Calculated properties

compound	space group	system	theory	remark	effective mass of electrons [mₑ]
Ga₃SeS₂	C2/m	-	PBE+D3(BJ)	-	0.16
CdI2-type PtO₂	-	isolated sheet, 4 ML	DFT-r2SCAN	-	0.91
GaAl2AsSb2	P3m1	-	DFT-r2SCAN	-	0.07
PtSnS₄	C2/m	isolated sheet, 1L	DFT (LDA)	-	0.51
SnHfCdZnO₆	R3	-	DFT-PBEsol	-	0.28
Mg₂PbIBr₅	Pm	-	TPSS	doubtful	1.37
Te₃SeO₁₂	P1̄	-	DFT-PBE	-	0.75
CdZn4S4Se	R3m	-	DFT-PBEsol	-	0.14
In₂ScN₃	Cmc2₁	-	DFT-PBE	-	0.36
ordered Mg₀.₆Zn₀.₃Cd₀.₁O	Pm	-	DFT-PBE	-	0.28
Ca3SSe2	P-6m2	-	revPBE+D3(BJ)	-	0.58
orthorhombic GeS	-	-	r2SCAN+rVV10	-	0.26